DFT results

formula & space group & case & method & average outward movement of the atoms coordinating the defect site [Å] & largest atomic shift in the host crystal [Å] \\
\hline
YSc₄AlN₆ & No. 6 & Al_Sc (q = 0) center (site 2 of 4), calculated in a cell of 24 atoms & r2SCAN & -0.065 & 0.074 \\
Sc6ZnBi2 & P-62m & neutral Zn-on-Bi antisite, 27-atom cell & r2SCAN & -0.086 & 0.119 \\